We ran MACE-MPA-0 (machine-learned potential) on CdZnAg4Cu6 (Amm2) (remark: doubtful: the cell and its end members may not have kept one structure) and found that its energy of mixing from Cu3Ag2Zn and Cu3Ag2Cd in the Cmmm structure is 6.400 meV/atom.